Computed values

shorted MIM capacitor with a wurtzite ZnO(0001) dielectric and Rh(111) electrodes, 8-cation-plane slab, fcc Rh epitaxially strained to the slab, atomically abrupt contacts, no domain walls
functional: RPBE on r2SCAN+rVV10 geometries
remark: the same calculation in HSE06 missed its lab check; carriers spilled into the film in r2SCAN+rVV10, so barriers and fields reflect a pinned band edge, not the interface
electron Schottky barrier height with polarization pointing away from the interface: -0.47 eV
electron SBH at the interface on the head side of the polarization vector: 0.19 eV
hole barrier height for polarization directed away from the interface: 1.38 eV
hole injection barrier at the electrode to which the polarization points: 0.72 eV

α-quartz silicon dioxide, fluorine at the oxygen position, μ_tot(q = 0) = 1 μB, μ_tot(q = -1) = 0 μB, q = -1 in a metastable atomic configuration
functional: DD-r2SCAN
remark: one charge is never the lowest (negative U); such barriers missed their lab check, and real ones can be far lower
ΔE_b for electron capture, q = 0 (classical, from potential energy curves along the configuration coordinate): 0.13 eV
electron capture barrier from Marcus theory (initial charge state 0): 0.12 eV

gas-phase dissociative electron attachment e⁻ + PH2(OtBu) → PH(OtBu) + H⁻
functional: B2GP-PLYP-D3(BJ)//ωB97X-D3(BJ)
remark: not checked against measurements
E_th (thermochemical, 0 K): 2.63 eV

amorphous carbon hydrogenated to 36 at.% H (model composition C96H54), one CH4 molecule, TS structure, migration bottleneck in one model cell, d(center–nearest atom) = 1.65 Å in the pristine glass, shortest contact r(H···H) = 1.74 Å
functional: r2SCAN+rVV10
remark: the glass is a bond-switching model
guest harm. vib. freq. (highest, glass fixed): 3390 cm⁻¹
harmonic vibrational frequency of the guest's 2nd highest mode with the glass atoms frozen: 3220 cm⁻¹
3rd highest guest harmonic frequency in the frozen-host approximation: 3200 cm⁻¹
4th highest guest harmonic frequency in the frozen-host approximation: 3070 cm⁻¹
5th highest guest harmonic frequency in the frozen-host approximation: 1570 cm⁻¹
6th highest guest harmonic frequency in the frozen-host approximation: 1560 cm⁻¹

CuScSi (space group P-62m), after r2SCAN structural relaxation
functional: r2SCAN + Boltzmann transport with a constant mean free path
remark: this method missed its lab check; the bands' parts of the mean Hall coefficient nearly cancel, so unequal scattering could change even its sign; so anisotropic that a polycrystal's value can lie far from the mean
low-field ordinary Hall constant at 295 K for a field applied along the a direction (positive if hole-like): -10.1 ×10⁻¹⁰ m³/C
low-field ordinary Hall coefficient R_H at 295 K for B ∥ c: 20.3 ×10⁻¹⁰ m³/C
orientation-averaged normal Hall coefficient at 295 K (low field, negative for n-type conduction): 0.063 ×10⁻¹⁰ m³/C

polar orthorhombic (Pca21) ZrO2 with Ca on 3.12% of the cation sites, compensating vacancies on 1.56% of the O sites and uncompensated vacancies on 1.56% of the O sites, stress-free, one quasi-random Zr31CaO62 cell, lowest unconstrained path found for polarization reversal in 32 formula units
functional: r2SCAN+rVV10
V‡ per cation site: 33.96 Å³
computed energy gap (at the transition state): 1.65 eV

free-standing ZrO2 slab (parent phase: tetragonal P42/nmc, orientation: (101), cation layers: 5), indexing cell 3.6 Å × 3.6 Å × 5.2 Å, H2O uptake of 1 per 45 Å² per side
functional: r2SCAN+rVV10
remark: not checked against measurements; sensitive to the arrangement of H; the k-mesh can miss a band edge
EA (bulk band edge, mean of both faces): 2.62 eV

sphalerite-structure Al0.67Sc0.33N:Ga (16.7 at.% of cations), fully relaxed, single Al24Sc16Ga8N48 SQS
functional: r2SCAN+rVV10
cell parameter a: 4.551 Å

Si(100) 2×1 with both atoms of every dimer bearing one H, etch step (*Si)2(*SiH)SiF + HF(g) + HF(g) → (*Si)2SiF2 + *SiH2 + HF(g) (HF breaking the Si-Si dimer bond, with a second HF as the proton's relay), 1.18 nm² surface cell
functional: r2SCAN+rVV10
remark: not checked against measurements; other bonds change too
ΔE from separated reactants to adsorbed products, prior to desorption: 0.06 eV

gas-phase reaction CH3CH2SH + Si(OH)(OSiH3)3 → H2O + Si(OSiH3)3(SCH2CH3), second reactant: a molecular model of a lone silanol; surface modeled: silica
functional: ωB97X-D3(BJ)
new H–O bond length in the first product: 0.96 Å
Mayer bond order of the new H-O bond in the first product: 1.00
d(Si–S) of the new bond in the second product: 2.11 Å
Mayer bond order (MBO) of the newly formed Si–S bond in the second product: 1.16
partial atomic charge (Hirshfeld) of the reaction-center Si in product 2: 0.52 e

molybdenum phosphide (space group P-6m2), free-standing (11-20) nanofilm (thickness 0.65 nm), 4-layer slab at 300 K, current in the [0001] direction
functional: DFT-r2SCAN
remark: not checked against measurements
width-normalized ballistic conductance at ΔE_F = -0.2 eV: 7.14 G₀/nm
width-normalized ballistic conductance at ΔE_F = -0.1 eV: 5.61 G₀/nm
width-normalized ballistic conductance at ΔE_F = +0.1 eV: 4.95 G₀/nm
width-normalized ballistic conductance at ΔE_F = +0.2 eV: 5.40 G₀/nm

amorphous Ga-Zn-O with Ga:Zn = 1:2, O atom (neighbours Ga at 1.87 Å (which has 4 O), Ga at 1.91 Å (4 O), Zn at 2.00 Å (4 O), Zn at 2.38 Å (5 O)), undefected host, quenched structure no. 2
functional: DFT-r2SCAN
remark: not checked against measurements; a learned potential made the glass
initial-state O 1s core-level binding energy shift relative to the O average in the defect-free film: 0.28 eV

niobium pentaiodide (space group P-1)
functional: rev-vdW-DF2
remark: has imaginary modes
energy difference E(P21/c) − E(this phase): 0.012 eV per atom

pair of neutral Ca and Au atoms in vacuum, lowest unrestricted SCF solution located
functional: scalar-relativistic r2SCAN
difference between the numbers of majority- and minority-spin electrons at 0.3 Å: 1
difference between the numbers of majority- and minority-spin electrons at 0.35 Å: 1
difference between the numbers of majority- and minority-spin electrons at 0.4 Å: 1
difference between the numbers of majority- and minority-spin electrons at 0.45 Å: 1
difference between the numbers of majority- and minority-spin electrons at 0.5 Å: 3
difference between the numbers of majority- and minority-spin electrons at 0.6 Å: 3

non-crystalline Ta2O5, one Ar atom, bottleneck geometry for a single cell: centre to nearest atom of the empty glass 1.24 Å, shortest guest–glass separation Ar···O 2.64 Å
functional: rev-vdW-DF2 on r2SCAN+rVV10 geometries
remark: not checked against measurements; a learned potential made the glass; bonds of the glass change; one of the path's saddles is unconfirmed, so the barrier may be too low
energy barrier for permeation from the gas phase to the highest saddle point on the most favourable path through the glass: 3.72 eV
activation energy for diffusion, from the most stable site to the top of the easiest path through the glass: 2.93 eV

amorphous phase of In-Ga-Zn-O with 1:1:2 cation stoichiometry, O atom (neighbours Ga at 1.84 Å (which has 4 O), Ga at 1.88 Å (4 O), Zn at 2.06 Å (4 O), Zn at 2.44 Å (4 O)), undefected host, quenched structure no. 5
functional: r2SCAN ΔSCF
remark: not checked against measurements; a learned potential made the glass
ΔE_B(O 1s) with respect to the pristine-film O average: 0.81 eV